{"compound": "dissociation of adsorbed CH3CH2CHC into adsorbed CH3CHCHC and H on Mo(110)", "method": "RPBE//rev-vdW-DF2", "reaction barrier measured from the adsorbed reactant [eV]": 0.39}